Formula  Symmetry  Method  Remark  Atomic volume [Å3/atom]
HfCoPt₂  P4/mmm  DFT-PBEsol  doubtful: it relaxed to a cell whose proportions differ from the given one's by over 8%  14.7